First-principles data

Mo2Se3Te (P2/m, no. 10), isolated sheet, 2L by HSE06+D3 → ionization potential 5.04 eV
Pt4Ni4Ga, slab model of the (100) surface, about 8 Å thick, orientation given in the ordered crystal's axes, with cobalt in place of the outermost nickel by HSE → density of states within about 0.2 eV of the Fermi energy 0.288 states/eV per atom, spin polarisation in the vicinity of the Fermi level 5.56 %, highest spin magnetic moment among all atomic sites 2.252 μB
MoVTe4 (P-3m1), Sb substituting for V, 1 in 6 by rVV10 (remark: doubtful: the moment doesn't fit the electron count, so bands are partly filled on this k-mesh) → total magnetic moment per cell 5.625 μB, highest spin magnetic moment among all atomic sites 1.380 μB
MnCoPtGa (F-43m), (110) surface, 6.3 Å film by HSE (remark: doubtful) → WF 4.58 eV
Ag4CuAl3 (P2/m), (110) surface, 12.3 Å film by HSE → calculated VBM–CBM gap 0.00 eV
Mg3Y3PtCuAl (P3), neutral Al-on-Mg antisite, 27-atom cell by GGA-PBEsol → density of states within about 0.4 eV of the Fermi energy 0.657 states/eV per atom
TaNb2Si6 (C222, no. 21), (001) surface, t_film = 13.1 Å by r²SCAN → surface energy 2.37 J/m^2
AlB2-type MgB2 (P6/mmm) by GGA-PBEsol → density of states within about 0.4 eV of the Fermi energy 0.229 states/eV per atom
In3SnBi (C2/m), (110) surface, 8.3 Å film by GGA-PBEsol → surface energy 0.45 J/m^2
Rh3Ga2Al2 (R-3m) by HSE → density of states within about 0.2 eV of the Fermi energy 0.400 states/eV per atom
CoPSe (P21/c, no. 14), (100) surface, t_film = 5.5 Å by r2SCAN+rVV10 → WF 4.95 eV
CdZn2SSe2 (I-4m2) by r²SCAN → me* 0.13 m_e
IrAsTe (Pca21, no. 29) by r²SCAN → E_f -0.50 eV atom⁻¹
Mg2Pd4Sn3 (C2/m), (001) surface, 9.1 Å film by SCAN+rVV10 (remark: doubtful: it includes the strain energy of another functional's geometry) → surface energy 1.02 J/m^2
Y3AlO6 (R-3, no. 148), point defect Li(i)×, 40-atom supercell by TM (remark: doubtful) → total magnetic moment per cell 0.393 μB, highest spin magnetic moment among all atomic sites 0.025 μB
IrCo (P-6m2, no. 187), (11-20) surface, t_film = 5.3 Å by r2SCAN+rVV10 → WF 5.08 eV
Ti2OF5 (Imm2, no. 44), vanadium atom occupying a Ti lattice site, 1 out of 8 by HSE (remark: doubtful: the cells may differ in a second way, such as a distortion that only some of them made, so their differences needn't come from the stated change) → density of states within about 0.4 eV of the Fermi energy 0.000 states/eV per atom, highest spin magnetic moment among all atomic sites 1.622 μB
CaTaN2 (R-3m, no. 166), (11-20) surface, t_film = 9.4 Å by rev-vdW-DF2 (remark: doubtful: it includes the strain energy of another functional's geometry) → surface energy 2.13 J/m^2
Mg2LaNbN4 (Pmn21, no. 31), point defect Ce(La), 1 out of 4 by GGA-PBEsol → total magnetic moment per cell 1 μB, highest spin magnetic moment among all atomic sites 0.696 μB
Ti3MoN2 (C2/m), (100) surface, 4.2 Å film by HSE → calculated VBM–CBM gap 0.00 eV
rock-salt ThN (Fm-3m), (001) surface, 12.8 Å film by HSE → density of states within about 0.2 eV of the Fermi energy 0.369 states/eV per atom
ScInGa2N4 (C2/m, no. 12), point defect Cd(Ga), 1 out of 8 by GGA-PBEsol → energy of substitution 2.64 eV
YNi2Zn (Pmma, no. 51), (001) surface, t_film = 19.6 Å by PET-OMat-S (machine-learned potential) → surface energy 0.79 J/m^2
Pd20Te7 (R-3), Pt substituting for Pd (site 3 of 4), 1 in 20 by HSE → energy of substitution 0.60 eV
Rh2Zn4GeSi (P-6m2, no. 187), (11-20) surface, t_film = 6.1 Å by HSE → WF 4.72 eV
A15 Mo3Ir, point defect Zn(Ir), 1 out of 8 by HISS → density of states within about 0.4 eV of the Fermi energy 0.757 states/eV per atom
Ti6NO2 (P-31m, no. 162), (11-20) surface, t_film = 7.7 Å by PBEsol+U → WF 3.59 eV
YPtAg2 (I4/mmm, no. 139), (100) surface, t_film = 4.0 Å by r²SCAN → mean nearest-neighbour (NN) spacing 2.748 Å, film thickness t from the outermost nuclear positions 2.681 Å, shortest interatomic distance d_min 2.683 Å
RhCu2 (P-3m1, no. 164), point defect Co(Rh), 1 out of 9 by r²SCAN → unit-cell parameter a 2.603 Å, c 6.294 Å, avg. dopant–NN distance (12 neighbors) 2.596 Å, atomic volume change ΔΩ/Ω0 -0.795 %
EuIrSn2 (Cmcm, no. 63), (010) surface, t_film = 11.0 Å by HSE → calculated VBM–CBM gap 0.00 eV
La2Cu2Ga (Immm), (100) surface, 8.6 Å film by EV93 → WF 2.65 eV
Ca2CuAgTe2F2 (P-4m2, no. 115) by GGA-PBEsol → CaCuTeF–CaAgTeF mixing energy (P4/nmm endmembers as reference) 20.88 meV per atom